A B$_\text{i}$ center in rhombohedral antimony telluride was studied in r2SCAN+rVV10, where its nearest-neighbor B-Te distance (charge state +3) equals 2.28 angstrom, its nearest-neighbor B-Te distance (charge state +1) equals 2.29 angstrom and its nearest-neighbor B-Te distance (charge state -1) equals 2.14 angstrom. Within DD-RSH-CAM, B replacing Zn in cubic zinc telluride is found to have a nearest-neighbor B-Te distance (charge state +1) of 2.32 angstrom, a B off-site displacement, q = +1 of 0.02 angstrom, a nearest-neighbor B-Zn distance (charge state -1) of 2.06 angstrom and a B off-site displacement, q = -1 of 1.30 angstrom.